compound	case	functional	remark	quadrupole coupling C_Q of ¹⁷O [MHz]
a-InGaZnO$_4$ at a low density of 5.24 g/cm³	O atom (bonded to 2 In and 1 Zn; 2.97 Å from the defect) at an O vacancy (charge +2; the missing O was bonded to 1 In, 2 Ga and 1 Zn; nearest metals Ga at 1.9 Å, Ga at 2.0 Å, Zn at 2.1 Å, In at 2.5 Å and Zn at 3.7 Å)	LAK on r2SCAN geometries	such values missed their lab check; a learned potential made the glass; includes a lasting rearrangement of the glass	3.84